Computed values

formula & case & method & shift of the vacuum level by the adsorbate (relative to the adsorbate-free surface) [eV] \\
\hline
pristine ($\bar{1}$11) facet of m-HfO$_2$ & intact adsorbed SiH(NMe2)3, coverage 0.76 per nm² & r2SCAN on r2SCAN+rVV10 geometries & -0.79 \\